{"formula": "LiCa3", "sg": "Pm-3m", "xc": "PBEsol", "remark": "doubtful: the cell and its end members may not have kept one structure", "ΔE_mix vs. Fm-3m Ca and Fm-3m Li [meV atom⁻¹]": 56.38}